First-principles data

Within DD-r2SCAN + one-dimensional multiphonon theory with HSE06 coupling, a phosphorus-site vacancy (V(P)) in zinc-blende InP (F-43m, No. 216) (total spin moment of 1 μB in the 0 charge state and 0 μB in the -1 charge state) (remark: one charge is never the lowest (negative U); from an extrapolated curve; other routes probably dominate; such values missed their lab check badly, and real capture can be far faster) is found to have a direct nonradiative multiphonon hole capture cross section at T = 300 K, initial charge state -1 of 6.1e-19 cm².